Simulation summary

r2SCAN run on a-In-Ga-O (cation ratio In:Ga = 1:5), Ga atom (bonded to 4 O; 1.79 Å from the defect) at an O vacancy (charge +2; the missing O was bonded to 3 Ga; nearest metals Ga at 1.8 Å, Ga at 2.3 Å, Ga at 2.4 Å, Ga at 2.5 Å and In at 3.5 Å) (remark: not checked against measurements; a learned potential made the glass; without the cell's charged background, about 0.2 eV higher per unit of positive charge; with the core hole its sign may differ) finished: initial-state Ga 1s binding-energy shift (relative to its element's mean in the defect-free film) = 0.56 eV, initial-state Ga 1s binding-energy shift (relative to the same atom without the defect) = 0.60 eV